Calculated properties

formula  space group  case  theory  remark  result  observed
Li2TaNbO6  R3  +0.75% shear strain between [11-20] and [0001]  PBEsol  -  calculated smallest direct gap 3.429 eV  -
CdSSe4  Pmn21, No. 31  +1.6% [100] uniaxial strain  HSE06@PBE  -  calculated band gap 1.3 eV  -
MgHgSe2  P4/mmm  at 1.5 GPa  LAK  -  density of states within about 0.2 eV of the Fermi level 0.234 states/eV per atom; mean Fermi velocity 5.300 10⁵ m/s  -
cubic GaMn3  Fm-3m, No. 225  ferromagnetic  MS2  -  magnetic moment 1.0 μB/atom  GaMn3 (cubic D0_3, Fm-3m): saturation moment per atom 0.133 μB (film, 300 K, on V-buffered MgO, possible atomic disorder)
TiSiO4  P2, No. 3  -  revTPSS  doubtful: it includes the strain energy of another functional's geometry  formation energy -2.9 eV/atom  -
CaH2GeO4  I-42d, No. 122  -  HSE06@PBE  -  calculated band gap 6.2 eV  -
Nb2ZrHf2N5  Immm, No. 71  -  SevenNet-0 (machine-learned potential)  without LO-TO splitting  highest zone-center phonon 522 cm-1  -
NbAlCr2Se6  R3, No. 146  (0001) biaxial strain, ε = +0.75%  PET-OMat-S (machine-learned potential)  -  volume 21 Å³/atom  -
CrRb3F6  I4/mmm, No. 139  -  PBEsol  -  formation energy -2.7 eV/atom  -
BiRuO3  R3c  -0.8% biaxial strain in the (0001) plane  PBE  -  lattice constant a 5.750 Å; lattice constant c 12.89 Å; density 9.667 g/cm³; mean distance to the nearest neighbour 2.123 Å; shortest distance from O to its first shell of neighbours 2.061 Å; longest distance from O to its first shell of neighbours 2.070 Å  -
HfSrP2  R-3m, No. 166  -  PBEsol  -  bulk modulus 84 GPa  -
PdMn3  P-6m2, No. 187  -  PBEsol  doubtful  magnetic moment 0.4 μB/atom  -
B4 MgO  -  (0001) biaxial strain, ε = +1.5%  PBE  -  lattice constant a 3.361 Å; lattice constant c 4.982 Å; density 2.746 g/cm³; mean distance to the nearest neighbour 1.999 Å; shortest distance from O to its first shell of neighbours 1.999 Å; longest distance from O to its first shell of neighbours 2.013 Å  unstrained MgO (periclase, Fm-3m): density 3.58 g/cm³ (298 K)
VO2  Pnma, No. 62  -  PBE  -  formation energy -2.5 eV/atom  VO2 (α): formation enthalpy -715.5 kJ/mol (298 K)
TaZrCSi  P4/mmm, No. 123  -  MACE-MPA-0 (machine-learned potential)  -  bulk modulus 171 GPa  -
WS2  -  sheet, on the lattice of WSe2  PBE  -  calculated band gap 0.9 eV  -